Computed values

r2SCAN meta-GGA run on Cu replacing Si at the Σ3 (112)[1-10] symmetrical tilt grain boundary in C1 CoSi2, replacing Si at the most compressed boundary site, coverage of one solute atom per 1.04 nm² (remark: not checked against measurements) finished: segregation energy E_seg (zero: solute substituting in bulk CoSi2, negative: bound) = -0.80 eV
RPBE run on Al_Si at the coincidence-site-lattice interface between Si-terminated CoSi2(111) and N-terminated wurtzite AlN(000-1), 1.10 nm² of interface per solute atom, surface cell ratio 9:13, relative rotation 13.9°, residual AlN strain 0.7% / 0.7% (remark: not checked against measurements; an idealized interface, with no sites tried inside the AlN) finished: segregation energy at the most stable site, relative to a substitutional site in bulk CoSi2 (negative = favorable segregation) = -0.73 eV
r2SCAN meta-GGA run on S substituting for Co at the coincidence interface of Si-terminated CoSi2(111) with bcc Ta(110), most open Co site substituted, 1 solute/1.22 nm², supercell of 5:8 surface cells, relative rotation 24.7°, strain in Ta 0.5% and -1.5% (remark: not checked against measurements; an idealized interface, with no sites tried inside the Ta; the solute relaxes over 1 Å off that site) finished: segregation energy E_seg (zero: solute substituting in bulk CoSi2, negative: bound) = -0.19 eV